Computed values

* CuSnSb₂ [I-42d], at p = 1.5 GPa: BEEF-vdW V/N 30.4 A^3/atom
* Hf₄VC₂N₃ [I4mm]: SevenNet-l3i5 (machine-learned potential) (remark: without LO-TO splitting) maximum zone-center phonon frequency (no LO-TO splitting) 757 cm⁻¹
* GaAl4As4Sb [I-4m2]: SCAN formation energy per atom -0.45 eV/atom
* SrIr₂Si₂ [I4/mmm], ε_[100] = -1.5%, uniaxial: HSEsol calculated energy band gap 0.00 eV
* FeMn₂PtNi₄ [Pmmm]: PBEsol (remark: not the ground state; doubtful: it relaxed to a cell whose proportions differ from the given one's by over 8%) average DOS within approximately ±0.2 eV of the Fermi level 1.096 states/eV per atom, spin polarisation of the electronic states near the Fermi level 28.41 %, G_VRH 95.84 GPa, Hill Young's modulus E_H 246.6 GPa, maximum atom-resolved spin moment 2.936 μB, ν_VRH 0.287
* Y2Mo2O7 [Fd-3m], at 15 GPa: r2SCAN average DOS within approximately ±0.4 eV of the Fermi level 0.213 states/eV per atom, spin polarisation of the electronic states near the Fermi level 99.69 %, maximum atom-resolved spin moment 1.742 μB
* ordered Hf₀.₅Ti₀.₅NiSi [R3m], biaxially strained by -1.5% in the (0001) plane: TM reciprocal of the direction-averaged inverse hole effective mass 0.889 m_0, energy difference ΔE with respect to the unstrained lattice 8.103 meV per atom, mean biaxial stress (tension positive) -5.350 GPa
* perovskite potassium tantalate: r2SCAN electron effective mass 0.42 m_0 [experiment: electron mass 0.8 m_e (perovskite, density-of-states, Seebeck coefficient)]